{"compound": "interstitial H near the orthorhombic HfO2(100)/amorphous SiO2 interface", "system": "site 4.0 Å deep in the orthorhombic HfO2 from interface 2, bound to 1 O (charge +1) or to 3 Hf (charge -1)", "method": "r²SCAN", "remark": "one site in one model; a metastable level in HSE06; the H stays a proton, with its electrons on the stack's own atoms; the same calculation in HSE06 missed its lab check", "thermodynamic transition level (+1/0) with respect to the valence band maximum of orthorhombic HfO2 [eV]": 4.39, "thermodynamic transition level (0/-1) with respect to the valence band maximum of orthorhombic HfO2 [eV]": 1.94}
{"compound": "O vacancy near the interface of orthorhombic HfO2(100) on amorphous Al2O3", "system": "2.1 Å inside o-HfO2 from interface #2, site with 3 Hf neighbours", "method": "HSE06", "remark": "one site in one model; a metastable level; this method missed its lab check", "thermodynamic transition level (0/-1) with respect to the valence band maximum of orthorhombic HfO2 [eV]": 5.38, "(0/-1) thermodynamic charge transition level referenced to the conduction-band minimum of orthorhombic HfO2, positive downward [eV]": 0.65, "ε(0/-1) − E_VBM, a-Al2O3 [eV]": 4.86, "Ec − E(0/-1), amorphous Al2O3 [eV]": 0.57, "thermodynamic transition level (-1/-2) with respect to the valence band maximum of orthorhombic HfO2 [eV]": 5.13, "(-1/-2) thermodynamic charge transition level referenced to the conduction-band minimum of orthorhombic HfO2, positive downward [eV]": 0.90}